First-principles data

[HSE06 on r2SCAN geometries] InGaZnO4 (amorphous, low density, 5.24 g/cm³), O atom (bonded to 2 In and 2 Zn; 2.98 Å from the defect) at interstitial H (charge -1; as a hydroxyl; nearest metals Zn at 2.7 Å, In at 2.8 Å, Ga at 2.8 Å, In at 3.0 Å and Zn at 3.1 Å) (remark: such values missed their lab check; a learned potential made the glass; metals trap two of the electrons, and in HSE06 such forms are almost never as stable as charge +1; includes a lasting rearrangement of the glass): quadrupole coupling C_Q of ¹⁷O = 3.22 MHz